DFT results

Compound & Space group & Case & Functional & Remark & Result & observed \\
\hline
NbMo$_{3}$ & Cmmm, orthorhombic & -2% uniaxial strain along [010] & SCAN & - & average DOS within approximately ±0.2 eV of the Fermi level 0.480 states/eV per atom; mean magnitude of the group velocity on the Fermi surface 7.443 10⁵ m/s & - \\
NiAs-type molybdenum mononitride & P6$_{3}$/mmc, hexagonal & -3% uniaxial strain along [1-100] & DFT (PBE) & - & average DOS within approximately ±0.2 eV of the Fermi level 0.494 states/eV per atom; mean magnitude of the group velocity on the Fermi surface 6.667 10⁵ m/s; energy difference ΔE with respect to the unstrained lattice 14.10 meV atom⁻¹; uniaxial stress (tension positive) -15.16 GPa & - \\
VPbS$_{2}$ & P6$_{3}$/mmc, hexagonal & -1% biaxial strain in the (11-20) plane & DFT (PBEsol) & doubtful & average DOS within approximately ±0.2 eV of the Fermi level 0.325 states/eV per atom & - \\
ordered Sn$_{0.5}$Ge$_{0.5}$ & R-3m, rhombohedral & - & PBE+SOC & - & average DOS within approximately ±0.2 eV of the Fermi level 0.043 states/eV per atom & - \\
Ni$_{4}$Bi$_{3}$Sb & P-6m2, hexagonal & on the lattice of Pd4Bi3Sb & DFT (PBE) & - & average DOS within approximately ±0.2 eV of the Fermi level 0.817 states/eV per atom & - \\
PtMoTe4 & - & sheet & DFT (PBEsol) & - & average DOS within approximately ±0.2 eV of the Fermi level 0.794 states/eV per atom; maximum local spin moment 0.000 μB & - \\
Nb3Cr3C4 & P4mm & at 2.5 GPa & DFT (PBEsol) & doubtful & average DOS within approximately ±0.2 eV of the Fermi level 0.627 states/eV per atom; spin polarization near the Fermi level 21.83 %; maximum local spin moment 1.356 μB & - \\
In2GaP2Bi & P3m1 & -0.5% biaxial strain in the (0001) plane & MS2 & - & average DOS within approximately ±0.2 eV of the Fermi level 0.029 states/eV per atom & - \\
FeNiB & Ima2, orthorhombic & at 8 GPa & DFT (PBE) & - & average DOS within approximately ±0.2 eV of the Fermi level 0.770 states/eV per atom; spin polarization near the Fermi level -32.11 %; maximum local spin moment 1.791 μB & - \\
BaReO3 & P63/mmc & - & rev-vdW-DF2 & - & average DOS within approximately ±0.2 eV of the Fermi level 0.489 states/eV per atom & - \\
RuCoSi4 & R-3m & at 6 GPa & DFT (LDA) & - & average DOS within approximately ±0.2 eV of the Fermi level 0.347 states/eV per atom & - \\
HfTa$_{2}$C$_{2}$Si & P3m1, trigonal & +4.5% shear strain between [0001] and [1-100] & LAK & - & average DOS within approximately ±0.2 eV of the Fermi level 0.378 states/eV per atom & - \\
triniobium octachloride & - & freestanding sheet, on the lattice of Nb3Br8 & DFT (PBE) & doubtful: the average over energy may be far from the value at the Fermi level itself, and can even change the other way & average DOS within approximately ±0.2 eV of the Fermi level 0.462 states/eV per atom & - \\
FePtNiGa & F-43m, cubic & - & DFT (PBE) & - & average DOS within approximately ±0.2 eV of the Fermi level 0.948 states/eV per atom; mean magnitude of the group velocity on the Fermi surface 2.900 10⁵ m/s; spin polarization near the Fermi level -50.81 %; maximum local spin moment 2.949 μB & - \\
Ag$_{2}$AuIn & Fm-3m, cubic & on the lattice of Pd2AuIn & DFT (PBEsol) & - & average DOS within approximately ±0.2 eV of the Fermi level 0.259 states/eV per atom; mean magnitude of the group velocity on the Fermi surface 13.56 10⁵ m/s & - \\
PtAgCuAl & Pmmm, orthorhombic & +1.6% uniaxial strain along [010], other dimensions held & optB88-vdW & - & average DOS within approximately ±0.2 eV of the Fermi level 0.371 states/eV per atom; mean magnitude of the group velocity on the Fermi surface 7.318 10⁵ m/s; energy difference ΔE with respect to the unstrained lattice 2.264 meV atom⁻¹; uniaxial stress (tension positive) 3.149 GPa & - \\
MgNi$_{2}$Si & P6$_{3}$/mmc, hexagonal & - & revTPSS & - & average DOS within approximately ±0.2 eV of the Fermi level 0.534 states/eV per atom & - \\
Si$_{3}$CGe$_{2}$ & Imm2, orthorhombic & +3% biaxial strain in the (001) plane & GFN1-xTB (tight binding) & - & average DOS within approximately ±0.2 eV of the Fermi level 0.038 states/eV per atom; energy difference ΔE with respect to the unstrained lattice 14.80 meV atom⁻¹; half-trace of the in-plane stress tensor (compression negative) 4.217 GPa & - \\
AgSn & P-6m2 & on the lattice of AgAl & DFT (r2SCAN) & - & average DOS within approximately ±0.2 eV of the Fermi level 0.317 states/eV per atom; mean magnitude of the group velocity on the Fermi surface 13.84 10⁵ m/s & - \\
BaInSb & I41md & - & DFT (PBEsol) & - & average DOS within approximately ±0.2 eV of the Fermi level 0.507 states/eV per atom & - \\
HfTi2NiSi4 & Pm & -1% uniaxial strain along [001] & DFT (PBE) & - & average DOS within approximately ±0.2 eV of the Fermi level 0.492 states/eV per atom & - \\
NiCuAl$_{2}$ & P4/mmm, tetragonal & - & MS2 & - & average DOS within approximately ±0.2 eV of the Fermi level 0.234 states/eV per atom; mean magnitude of the group velocity on the Fermi surface 8.899 10⁵ m/s & - \\
Li$_{3}$Au & Fm-3m, cubic & - & revTPSS & - & average DOS within approximately ±0.2 eV of the Fermi level 0.326 states/eV per atom; mean magnitude of the group velocity on the Fermi surface 7.260 10⁵ m/s & - \\
face-centered cubic ruthenium & - & - & DFT (LDA) & - & average DOS within approximately ±0.2 eV of the Fermi level 1.015 states/eV per atom; mean magnitude of the group velocity on the Fermi surface 7.173 10⁵ m/s; G$_{H}$ 216.9 GPa; Hill Young's modulus E$_{H}$ 541.4 GPa; elastic tensor component C$_{11}$ 551.2 GPa; elastic tensor component C$_{12}$ 261.9 GPa & Ru (P63/mmc): shear modulus 172 GPa; Ru (hcp, P63/mmc): Young's modulus 414 GPa (293 K, static) \\
V$_{2}$Te$_{3}$ & R-3, rhombohedral & -2% biaxial strain in the (0001) plane & DFT (PBE) & - & average DOS within approximately ±0.2 eV of the Fermi level 1.043 states/eV per atom; spin polarization near the Fermi level 82.00 %; maximum local spin moment 1.991 μB; energy difference ΔE with respect to the unstrained lattice 5.402 meV atom⁻¹; half-trace of the in-plane stress tensor (compression negative) -1.643 GPa & - \\
PtPd$_{2}$ & Immm, orthorhombic & - & DFT (PBE) & - & average DOS within approximately ±0.2 eV of the Fermi level 2.078 states/eV per atom; mean magnitude of the group velocity on the Fermi surface 2.730 10⁵ m/s & - \\
Ag$_{2}$CoGeO$_{4}$ & P-3m1, trigonal & +2% biaxial strain in the (10-10) plane, other dimensions held & PBE+D3(BJ) & - & average DOS within approximately ±0.2 eV of the Fermi level 0.320 states/eV per atom; energy difference ΔE with respect to the unstrained lattice 4.952 meV atom⁻¹; half-trace of the in-plane stress tensor (compression negative) 3.209 GPa & - \\
CsCl-type ScRu & - & - & DFT (PBE) & - & average DOS within approximately ±0.2 eV of the Fermi level 0.939 states/eV per atom; mean magnitude of the group velocity on the Fermi surface 5.127 10⁵ m/s & - \\
CoAg$_{2}$Al & P3m1, trigonal & at 5 GPa & DFT (PBEsol) & - & average DOS within approximately ±0.2 eV of the Fermi level 0.627 states/eV per atom; mean magnitude of the group velocity on the Fermi surface 4.022 10⁵ m/s & - \\
Be2CuH6 & C222 & - & DFT (PBEsol) & - & average DOS within approximately ±0.2 eV of the Fermi level 0.129 states/eV per atom & - \\
TiW & Pm-3m, cubic & - & DFT (PBE) & - & average DOS within approximately ±0.2 eV of the Fermi level 1.686 states/eV per atom; mean magnitude of the group velocity on the Fermi surface 4.427 10⁵ m/s; relative energy vs. the P4/mmm polymorph -55.80 meV atom⁻¹ & - \\
SbTe & P6$_{3}$/mmc, hexagonal & - & AM05 & doubtful & average DOS within approximately ±0.2 eV of the Fermi level 0.727 states/eV per atom & - \\